Computed values

GaS, freestanding sheet
functional: r2SCAN meta-GGA
theoretical band gap: 2.8 eV

TaMo4 in R-3m, (0001) face, 18.2-Å-thick slab
functional: SCAN
theoretical band gap: 0.0 eV

Ru4Al3Ge in Im-3m
functional: DFT (PBE)
volume: 14 Å³ per atom

Mg2SnSiN4 in I-4, Cu_Mg defect (site 1 of 2), sublattice concentration 1/8
functional: BLYP
theoretical widest gap near the Fermi level: 1.494 eV
theoretical gap between filled and empty levels: 0.000 eV

HfVNiSi2 in I-4m2
functional: RPBE
density of states within about 0.2 eV of the Fermi level: 0.925 states/eV per atom

Cd3SSe2 in P-3m1, Sb substituting for S, 1 in 4
functional: SevenNet-l3i5 (machine-learned potential)
substitution energy: 1.6 eV

WMoTe4 in C2/m, freestanding sheet, number of layers: 1
functional: HSE06@PBE
theoretical smallest direct gap: 1.610 eV

SnSb2Te4, freestanding sheet
functional: DFT (PBE)
ionization potential: 4.9 eV